Calculated properties

the Pd-Zn-Ag compound Pd10ZnAg [C2/m] was studied in r²SCAN (remark: without LO-TO splitting), where its highest phonon wavenumber at q = 0 (without LO–TO splitting) equals 221 cm-1.
Within HSE06, the Nb-V-Cr compound Nb3V2Cr [Cmmm] ((001) in-plane biaxial strain of +3.6%, no out-of-plane cell relaxation) (remark: without LO-TO splitting) is found to have a highest phonon wavenumber at q = 0 (without LO–TO splitting) of 265 cm-1.